Calculated properties

4H-SiC (P63mc), Mg on Si's site next to interstitial O, 4H polytype, charge +1, spin 1/2, on the quasi-cubic site of Si, about C1 symmetry, nucleus: C with 4 Si at 1.87 to 1.90 Å, 2.85 Å from the atom with the most spin
functional: r2SCAN on HSE06 geometries
remark: in a test radical the isotropic part was over 25% off the all-electron value
isotropic ¹³C hyperfine coupling a: 16.1 MHz
axial ¹³C hyperfine coupling b (A∥ = a + 2b): 7.21 MHz

C (carbon) (Fd-3m, #227), pair made of substitutional Mg and substitutional Ge (Mg_C–Ge_C), charge -1, spin 1/2, about Cs symmetry, nucleus: C with 4 C at 1.51 to 1.55 Å, 4.37 Å from the atom with the most spin, mean of 2 alike
functional: r2SCAN on HSE06 geometries
remark: in a test radical the isotropic part was over 25% off the all-electron value
isotropic ¹³C hyperfine coupling a: 16.6 MHz
axial ¹³C hyperfine coupling b (A∥ = a + 2b): 1.18 MHz